Computed values

Within r2SCAN, an H atom (neighbours Ga at 1.66 Å (which has 4 O), Ga at 2.15 Å (4 O); nearest O at 2.47 and 2.52 Å) at an O vacancy holding one H (charge 0; as H on metal; the missing O was bonded to 3 Ga; nearest metals Ga at 2.0 Å, Ga at 2.1 Å, Ga at 2.1 Å, Ga at 3.0 Å and Ga at 3.2 Å) in amorphous form of Ga2O3 (remark: not checked against measurements; a learned potential made the glass; this form is never the stable one in HSE06) is found to have an isotropic ¹H hyperfine coupling of 4.0 MHz, a principal ¹H hyperfine value (smallest in size) of 2.6 MHz, a principal ¹H hyperfine value (middle in size) of 2.8 MHz and a principal ¹H hyperfine value (largest in size) of 6.4 MHz.

Within HSE06 on r²SCAN geometries, an H atom (neighbours Zn at 1.71 Å (which has 3 O), Zn at 1.76 Å (3 O); nearest O at 2.82 and 2.90 Å) at an O vacancy holding one H (charge 0; as H on metal; the missing O was bonded to 1 Ga and 2 Zn; nearest metals Ga at 1.9 Å, Zn at 1.9 Å, Zn at 2.2 Å, Zn at 3.4 Å and Ga at 3.8 Å) in amorphous form of InGaZnO4 (remark: not checked against measurements; a learned potential made the glass; it may ionize in a larger cell; this form is never the stable one in HSE06) is found to have an isotropic ¹H hyperfine coupling of 89 MHz, a principal ¹H hyperfine value (smallest in size) of 83.0 MHz, a principal ¹H hyperfine value (middle in size) of 84.0 MHz and a principal ¹H hyperfine value (largest in size) of 100 MHz.

An H atom (neighbours Zn at 1.65 Å (which has 3 O), Zn at 1.71 Å (3 O); nearest O at 2.91 and 2.96 Å) at an O vacancy holding one H (charge 0; as H on metal; the missing O was bonded to 1 Ga and 2 Zn; nearest metals Zn at 1.7 Å, Ga at 1.9 Å, Zn at 2.3 Å, Zn at 3.2 Å and Zn at 3.4 Å) in amorphous Ga-Zn mixed oxide with a molar Ga-to-Zn ratio of 1:2 was studied in HSE06 on r²SCAN geometries (remark: not checked against measurements; a learned potential made the glass; it may ionize in a larger cell; this form is never the stable one in HSE06), where its isotropic ¹H hyperfine coupling equals 148 MHz, its principal ¹H hyperfine value (smallest in size) equals 144 MHz, its principal ¹H hyperfine value (middle in size) equals 146 MHz and its principal ¹H hyperfine value (largest in size) equals 154 MHz.